First-principles data

* titanium orthosilicate (#30): DFT (PBEsol) volume 8.9 A^3/atom